With r²SCAN, we obtain for NiPtRhZr (Pmmm, #47) a formation enthalpy of -0.82 eV atom⁻¹.
Calculations on La2YRh4Ga3 (P-4m2) with r²SCAN yield a formation enthalpy of -0.86 eV atom⁻¹.
Calculations on CaF₆HgMg (P4₂nm, #102) with r²SCAN yield a formation enthalpy of -3.17 eV atom⁻¹.
Calculations on Ba6AsTe2I3 (C2/m) with r2SCAN+rVV10 yield a formation enthalpy of -1.84 eV atom⁻¹.
With r²SCAN, we obtain for Ag₅InMg₆ (Immm, #71) a formation enthalpy of -0.20 eV atom⁻¹.
With r²SCAN, we obtain for VCrPt3 (C2/c) a formation enthalpy of -0.50 eV atom⁻¹.
Calculations on Tl3SmY2Se6 (C2/m) with r2SCAN+rVV10 yield a formation enthalpy of -1.60 eV atom⁻¹.
Calculations on GePt₂SiTi₂ (Pm, #6) with r²SCAN yield a formation enthalpy of -1.02 eV atom⁻¹.
With r2SCAN+U+rVV10, we obtain for RbMnBr4 (C2/c) a formation enthalpy of -1.25 eV atom⁻¹.
Calculations on CaLa₂Te₃ (Immm, #71) with r2SCAN+rVV10 yield a formation enthalpy of -1.84 eV atom⁻¹.
Calculations on CuH₅K₂Mg (Cmc2₁, #36) with r²SCAN yield a formation enthalpy of -0.21 eV atom⁻¹.
With r²SCAN, we obtain for Y2MgRh3 (P-3m1) a formation enthalpy of -0.77 eV atom⁻¹.